Calculated properties

triclinic Cd2SiGePAs3 (P1) / GGA-PBEsol / bulk modulus K: 68 GPa
tetragonal Fe6Pt3PdNi2 (P4/mmm) / GGA-PBEsol / bulk modulus K: 220 GPa
monoclinic KRhSe2 (C2/m) / r²SCAN / bulk modulus K: 59 GPa
monoclinic ZrTe2 (C2/m) / r²SCAN / bulk modulus K: 55 GPa
Zn3Cd5S8 (Cm) / Stillinger-Weber (force field) / bulk modulus K: 68 GPa
monoclinic Sc2BiSbSe6 (Cm) / r2SCAN+D3(BJ) / bulk modulus K: 37 GPa
tetragonal CaMgCu (P4/nmm) / BEEF-vdW / bulk modulus K: 36 GPa
tetragonal CuCd2InS4 (I-42m) / GGA-PBEsol / bulk modulus K: 69 GPa
Mg3Lu2ScN3O3 (C2/m) / GGA-PBEsol / bulk modulus K: 172 GPa
Sc2N (R-3m) / SevenNet-0 (machine-learned potential) / bulk modulus K: 153 GPa
tetragonal HfNb2N (P4/nmm) / GGA-PBEsol / bulk modulus K: 210 GPa
monoclinic Au3O4 (P2_1/c) / GGA-PBEsol / bulk modulus K: 82 GPa
RuInPb (Imma) / GGA-PBEsol / bulk modulus K: 100 GPa
RhPtAg (P4/nmm) / PET-OMAD-S (machine-learned potential) / bulk modulus K: 200 GPa
rhombohedral Ca4PdAu2Ag (R-3m) / PET-OMat-S (machine-learned potential) / bulk modulus K: 47 GPa
orthorhombic Hf5VAg4 (Cmmm) / MACE-MPA-0 (machine-learned potential) / bulk modulus K: 108 GPa
orthorhombic Cd3HgSe3S (Amm2) / PET-OMat-S (machine-learned potential) / bulk modulus K: 45 GPa
orthorhombic BeZnS2 (Pmn2_1) / r²SCAN / bulk modulus K: 88 GPa
Y8CoIr3Pd2 (Pm) / PET-OMat-S (machine-learned potential) / bulk modulus K: 87 GPa
orthorhombic Zr2Mn3Ge4 (Fmmm) / MACE-MPA-0 (machine-learned potential) / bulk modulus K: 105 GPa
SrMg2Pt (Cmcm) / PET-MAD-S 1.6 (machine-learned potential) / bulk modulus K: 38 GPa
CaSnSe2 (P4/mmm) / GGA-PBEsol / bulk modulus K: 54 GPa
tetragonal Cd4HgSe5 (I-4m2) / PET-OMat-S (machine-learned potential) / bulk modulus K: 44 GPa
Sr2RuH6 (Fm-3m) / SevenNet-0 (machine-learned potential) / bulk modulus K: 53 GPa